{"compound": "intermetallic Th2Pd", "space_group": "I4/mcm", "method": "PET-OMat-S (machine-learned potential)", "E_f [eV per atom]": -0.50}
{"compound": "Au2BrF", "space_group": "I41md", "method": "SevenNet-0+D3(BJ) (machine-learned potential)", "remark": "doubtful: it relaxed to a cell whose proportions differ from the given one's by over 8%", "elastic stiffness coefficient c44 [GPa]": 7.40, "ν (Hill average)": 0.387, "longitudinal wave velocity of the polycrystalline aggregate [km/s]": 1.970, "polycrystalline shear wave velocity [km/s]": 0.846, "Debye temperature from elastic constants [K]": 105.4}